DFT results

RuCl₃ + CH₃Cl abstraction channel of the gas-phase RuCl₄ + CH₃ reaction; ωB97X-D3(BJ) (remark: a ground state's spin is unsure); ΔS≠ at 298 K and 1 bar, quartet spin surface, from separated reactants -130.3 J/(mol K); ΔZPE‡ (quartet path, from separated reactants) 17.3 kJ/mol
InCl₂ + GeH₃Cl abstraction channel of the gas-phase InCl₃ + GeH₃ reaction; ωB97X-D3(BJ); doublet TS entropy relative to isolated reactants (T = 298 K, p = 1 bar) -136.8 J/(mol K); change in zero-point energy on going from the free reactants to the doublet transition state 7.3 kJ/mol
gas-phase reaction Nb((CH₃)₃CN)(N(CH₃)₂)3 + CH₃OH → Nb((CH₃)₃CNH)(N(CH₃)₂)3(CH₃O); ωB97X-D3(BJ); singlet TS entropy relative to isolated reactants (T = 298 K, p = 1 bar) -170.9 J/(mol K); ΔZPVE from the separated reactants to the singlet TS -6.1 kJ/mol
the gas-phase ligand exchange MoH(O)2I + SiH4 → MoH2(O)2 + SiH3I; ωB97X-D3(BJ); singlet TS entropy relative to isolated reactants (T = 298 K, p = 1 bar) -146.5 J/(mol K); ΔZPVE from the separated reactants to the singlet TS 7.2 kJ/mol
the gas-phase protolysis Sc(Me-amd)Cp2 + N2H4 → Sc(NH2NH)Cp2 + HMe-amd, HMe-amd: N,N'-dimethylacetamidine, Me-amd: N,N'-dimethylacetamidinate; ωB97X-D3(BJ); singlet TS entropy relative to isolated reactants (T = 298 K, p = 1 bar) -204.9 J/(mol K); ΔZPVE from the separated reactants to the singlet TS -0.6 kJ/mol
the gas-phase ligand exchange WH2(O)F2 + SiH4 → WH3(O)F + SiH3F; ωB97X-D3(BJ) (ωB97X-V for some structures); singlet TS entropy relative to isolated reactants (T = 298 K, p = 1 bar) -145.1 J/(mol K); ΔZPVE from the separated reactants to the singlet TS 8.6 kJ/mol
gas-phase reaction WCl5 + SiH3OH → W(OSiH3)Cl4 + HCl, second reactant: a molecular model of a lone silanol, in its smallest model; surface modeled: silica; ωB97X-D3(BJ); doublet TS entropy relative to isolated reactants (T = 298 K, p = 1 bar) -170.4 J/(mol K); change in zero-point energy on going from the free reactants to the doublet transition state -6.7 kJ/mol
the gas-phase ligand exchange Si(CH2CH3)(CH3)3 + Zn(C2H5)2 → Si(CH2CH3)2(CH3)2 + Zn(C2H5)(CH3); ωB97X-D3(BJ); singlet TS entropy relative to isolated reactants (T = 298 K, p = 1 bar) -216.5 J/(mol K); ΔZPVE from the separated reactants to the singlet TS 6.1 kJ/mol
the gas-phase oxidative addition RhCp + H2S → RhHCp(SH); ωB97X-D3(BJ) (remark: spin-contaminated); singlet TS entropy relative to isolated reactants (T = 298 K, p = 1 bar) -132.2 J/(mol K); ΔZPVE from the separated reactants to the singlet TS 2.6 kJ/mol
Ga(C₂H₄)(C₂H₅)₂ + CH₄ abstraction channel of the gas-phase Ga(C₂H₅)₃ + CH₃ reaction; ωB97X-D3(BJ); doublet TS entropy relative to isolated reactants (T = 298 K, p = 1 bar) -137.1 J/(mol K); change in zero-point energy on going from the free reactants to the doublet transition state -1.5 kJ/mol
the gas-phase reaction Cu(iPr-amd) → CuH + CH3CH(CH3)NC(CH3)NC(CH3)CH3, iPr-amd: N,N'-diisopropylacetamidinate; PBE0-D3(BJ) (remark: the same calculation in ωB97M-V missed its lab check on main-group barriers; the saddle lies below the separated products); ΔS‡ at 298 K and 1 bar for one step -11 J/(mol K)
the gas-phase reaction Ru(cymene) + C6H5OH → RuH(OC6H5)(cymene), second reactant: a molecular model of a phenolic hydroxyl; surface modeled: an oxidised carbon mask, or a resist; cymene: p-cymene; ωB97X-D3(BJ) (ωB97X-V for some structures) (remark: another of the model's groups binds in the highest saddle, which may lie too low); singlet TS entropy relative to isolated reactants (T = 298 K, p = 1 bar) -216.4 J/(mol K); ΔZPVE from the separated reactants to the singlet TS -4.6 kJ/mol
protolytic elimination of H₂ from SiHCl₃ + CH₃CH₂OH to form SiCl₃OCH₂CH₃ in the gas phase; ωB97X-D3(BJ); singlet TS entropy relative to isolated reactants (T = 298 K, p = 1 bar) -170.8 J/(mol K); ΔZPVE from the separated reactants to the singlet TS -5.6 kJ/mol
protolytic elimination of HCl from SiCl₃OCH₃ + CH₃OH to form SiCl₂(OCH₃)₂ in the gas phase; ωB97X-D3(BJ); singlet TS entropy relative to isolated reactants (T = 298 K, p = 1 bar) -178.6 J/(mol K); ΔZPVE from the separated reactants to the singlet TS 3.1 kJ/mol
metathesis reaction MoHCl₃ + SiH₄ → MoH₂Cl₂ + SiH₃Cl in the gas phase; ωB97X-D3(BJ); Δ‡S at 298 K and 1 bar (triplet path, vs. separated reactants) -136.7 J/(mol K); ZPE(TS) − ZPE(separated reactants) for the triplet channel 7.1 kJ/mol
gas-phase abstraction Cu(hfac)(vtms) + OH → Cu(Si(CH2)(CH3)2(CHCH2))(hfac) + H2O, hfac: hexafluoroacetylacetonate, vtms: vinyltrimethylsilane, SiC5H12; ωB97X-D3(BJ); doublet TS entropy relative to isolated reactants (T = 298 K, p = 1 bar) -158.2 J/(mol K); change in zero-point energy on going from the free reactants to the doublet transition state 1.0 kJ/mol
metathesis reaction HfHF₃ + SiH₄ → HfH₂F₂ + SiH₃F in the gas phase; ωB97X-D3(BJ); singlet TS entropy relative to isolated reactants (T = 298 K, p = 1 bar) -145.5 J/(mol K); ΔZPVE from the separated reactants to the singlet TS 9.9 kJ/mol
Mo(CH₂CHCHCH₂)₂ + CH₃CH₂I → Mo(CH₂CHCHCH₂)₂(C₂H₅)I (gas phase, oxidative addition); ωB97X-D3(BJ); Δ‡S at 298 K and 1 bar (triplet path, vs. separated reactants) -180.8 J/(mol K); ZPE(TS) − ZPE(separated reactants) for the triplet channel 2.8 kJ/mol
protolytic elimination of CH₄ from TaH₂(CH₃)Cl₂ + H₂ to form TaH₃Cl₂ in the gas phase; ωB97X-D3(BJ); singlet TS entropy relative to isolated reactants (T = 298 K, p = 1 bar) -123.1 J/(mol K); ΔZPVE from the separated reactants to the singlet TS 18.1 kJ/mol
the gas-phase ligand exchange Sn(CH3)4 + Si(CH3)3(N(CH3)2) → Sn(N(CH3)2)(CH3)3 + Si(CH3)4; ωB97X-D3(BJ); singlet TS entropy relative to isolated reactants (T = 298 K, p = 1 bar) -234.9 J/(mol K); ΔZPVE from the separated reactants to the singlet TS 14.5 kJ/mol
gas-phase abstraction Ru(cod)(CO)3 + Cl → Ru(cyclo[CH2CH2CHCHCH2CHCHCH])(CO)3 + HCl, cod: 1,5-cyclooctadiene; ωB97X-D3(BJ); doublet TS entropy relative to isolated reactants (T = 298 K, p = 1 bar) -118.7 J/(mol K); change in zero-point energy on going from the free reactants to the doublet transition state -18.7 kJ/mol